Calculated properties

## Sc2PdAuAg2 (Amm2)
BLYP results
remark: doubtful: it includes the strain energy of another functional's geometry
alloy formation enthalpy from the I4mm parent compounds ScAuAg and ScPdAg: -2.604 meV atom⁻¹